Simulation summary

* CrTiHfN$_3$ (Imm2): LAK magnetic moment 0.37 μ_B/atom
* NiCo$_3$ (Pm$\bar{3}$m): OFR2 magnetic moment 1.42 μ_B/atom
* VS$_2$ (R3m), ε_[1$\bar{1}$00] = -3.6%, uniaxial: PBEsol+SOC magnetic moment 0.22 μ_B/atom
* Ni$_7$Al (I4/mmm), biaxially strained by +1.5% in the (100) plane, cell otherwise fixed: r2SCAN meta-GGA magnetic moment 0.49 μ_B/atom
* RbFeO$_6$Cl (P312): TM magnetic moment 0.22 μ_B/atom
* Sc2MnAuC (P4/mmm), at 2 GPa: r2SCAN meta-GGA (remark: not the ground state) magnetic moment 0.62 μ_B/atom
* Dy4Pt4BiSb3 (P-43m): PBEsol+U+SOC magnetic moment 1.64 μ_B/atom
* MnCo$_2$Sn (Fm$\bar{3}$m), sheared by +3.38% between the [110] and [001] axes: mBEEF magnetic moment 1.32 μ_B/atom; vs experimental value: unstrained MnCo2Sn (Fm-3m): saturation moment per atom 1.27 μB
* CrIr$_5$ (Cmmm): GGA-PBEsol (remark: doubtful: two programs disagree under PBEsol) magnetic moment 0.13 μ_B/atom
* EuLa$_2$Ga$_3$ (P4/mmm): WC magnetic moment 1.14 μ_B/atom
* TaMnIrNi (Pmmm): DFT-LDA magnetic moment 0.51 μ_B/atom
* GdGaO$_3$ (R$\bar{3}$c): PBEsol+SOC magnetic moment 1.39 μ_B/atom
* full-Heusler HfCo$_2$Sn: HISS magnetic moment 0.58 μ_B/atom; vs experimental value: saturation moment per atom 0.393 μB (Heusler)
* TiNiGe (P$\bar{6}$m2), with the lattice vectors of TiIrGe: HSE06 hybrid DFT (remark: doubtful) magnetic moment 0.07 μ_B/atom
* CuBi$_2$F$_8$ (C2/m): BLYP+U magnetic moment 0.09 μ_B/atom
* Fe$_2$Co (Fd$\bar{3}$m), with the lattice vectors of Fe$_2$Pd: PBEsol+SOC magnetic moment 1.98 μ_B/atom
* gupeiite (Fe$_3$Si), ε_[001] = -2.4%, uniaxial: LDA (VWN) magnetic moment 1.21 μ_B/atom; vs experimental value: unstrained Fe3Si (DO3, Fm-3m): saturation moment per atom 1.2 μB (extrapolated to 0 K)
* NiPtF$_6$ (R$\bar{3}$), (10$\bar{1}$0) in-plane biaxial strain of +1.5%: WC magnetic moment 0.25 μ_B/atom; vs experimental value: unstrained NiPtF6 (LiSbF6 type, R-3): saturation moment per atom 0.136 μB (4.2 K, magnetization vs 1/H)
* Lu4NbV3Si4 (I-42m): BEEF-vdW magnetic moment 0.18 μ_B/atom
* CeCuOSe (P4/nmm): PBEsol+SOC magnetic moment 0.23 μ_B/atom
* Fe$_4$Cu$_5$ (I4/mmm): HISS (remark: doubtful: it relaxed to a cell whose proportions differ from the given one's by over 8%) magnetic moment 1.45 μ_B/atom
* FePd$_7$ (Fm$\bar{3}$m): BEEF-vdW magnetic moment 0.67 μ_B/atom
* cubic Laves phase YbCo$_2$: DFT-LDA (remark: 4f moments left out) magnetic moment 0.42 μ_B/atom
* Co$_4$Al$_2$InGe (Pmmm): DFT-LDA magnetic moment 0.11 μ_B/atom
* ZrV$_2$S$_4$Se$_2$ (P$\bar{3}$m1), biaxially strained by -2.25% in the (0001) plane, cell otherwise fixed: r2SCAN+rVV10 magnetic moment 0.23 μ_B/atom
* LaNiO2 (P4/mmm), -2% biaxial strain in the (100) plane: GGA-PBEsol magnetic moment 0.00 μ_B/atom
* TiCo2Si (Fm-3m): DFT-LDA magnetic moment 0.44 μ_B/atom; vs experimental value: saturation moment per atom 0.49 μB (L2_1)
* La$_2$Cr$_4$SiGe$_3$C$_2$ (I4mm): r2SCAN meta-GGA magnetic moment 0.60 μ_B/atom
* WV$_3$S$_8$ (P$\bar{6}$m2): HISS magnetic moment 0.25 μ_B/atom
* YNiRh (P$\bar{6}$m2), with the lattice vectors of YNiCu: BEEF-vdW magnetic moment 0.00 μ_B/atom
* V3CrRu4 (Im-3m): AM05 magnetic moment 0.42 μ_B/atom
* CoNi$_5$ (P4/mmm): WC magnetic moment 0.79 μ_B/atom